DFT results

Q: What does DFT (PBEsol) give for the V_Ti⁰ defect in hexagonal B4 Nb1 Ti1 (P6/mmm, #191) (24-atom supercell)?
A: The density of states within about 0.4 eV of the Fermi energy is 0.169 states/eV per atom.

Q: What does DFT-LDA give for the rhombohedral As2 Ga5 P2 Sb1(11-20) surface (R3m, #160) (8.1 Å thick film)?
A: The E_vac − E_VBM is 5.09 eV.

Q: What does DFT (PBE) give for the Ag_Mg defect in tetragonal ordered Mg₀.₅Zn₀.₅O (P-4m2, #115) (1 out of 8)?
A: The lattice parameter a is 3.325 Å, the cell parameter along the c axis is 4.516 Å, the average distance from the impurity site to the 4 nearest atoms is 2.222 Å and the relative change in volume per atom is 1.729 %.

Q: What does DFT (PBE) give for the Ti_In defect in cubic ordered Al₀.₂₅In₀.₇₅As (P-43m, #215) (1 out of 12)?
A: The net spin magnetization integrated over the cell is 0.926 Bohr magnetons and the highest spin magnetic moment among all atomic sites is 0.964 Bohr magnetons.

Q: What does PBE+D3(BJ) give for BiSbTe3 (R3m)?
A: The atomic volume is 32.5 Å³ per atom.

Q: What does HSE06 hybrid DFT give for the orthorhombic O4 Ru1 Ti1(010) surface (Cmmm, #65) (13.2 Å thick film)?
A: The calculated bandgap energy is 0.00 eV.

Task: estimate the DFT (PBEsol) result for the V_Fe⁰ defect in trigonal B1 Fe1 Nb1 (P31m, #157) (27-atom supercell, elemental reference states).
Answer: E_form 2.46 eV

Task: estimate the HSE06 hybrid DFT result for monoclinic Ni1 P1 S4 (C2/m, #12).
Answer: calculated bandgap energy 0.00 eV

Q: What does SevenNet-0 (machine-learned potential) give for the (110) surface of Heusler VMn2Al (Fm-3m) (6.2 Å film)?
A: The specific surface energy is 2.29 J m⁻².

Task: estimate the MACE-MPA-0 (machine-learned potential) result for tetragonal La1 Na1 O12 Sr2 Ti4 (P-42m, #111).
Answer: atomic volume 12.0 Å³ per atom

Q: What does DFT (PBE) give for the Ga_Al⁰ defect (next to 1 N) in trigonal Al2 Ga2 N3 P1 (P3m1, #156) (32-atom supercell)?
A: The density of states within about 0.4 eV of the Fermi energy is 0.059 states/eV per atom.

Task: estimate the PBE+D3(BJ) result for the orthorhombic Ge2 N2 O1(010) surface (Cmc2₁, #36) (5.8 Å thick film).
Answer: E_vac − E_VBM 6.40 eV

Q: What does r2SCAN+D3(BJ) give for rhombohedral Al1 As1 Bi1 In1 (R3m, #160) (remark: without LO-TO splitting)?
A: The highest-frequency Γ mode without LO–TO splitting is 350 1/cm.

Q: What does DFT (PBEsol) give for monoclinic O4 Ru1 V1 (P2₁/c, #14)?
A: The calculated bandgap energy is 0.00 eV.

Task: estimate the DFT (PBEsol) result for the (100) surface of NiCu5 (C2/m) (18.4 Å film).
Answer: calculated bandgap energy 0.00 eV

Q: What does r2SCAN meta-GGA give for a (110) film of InP (about 8 Å thick, with Sb for the outermost P)?
A: The CBM depth below vacuum is 3.72 eV.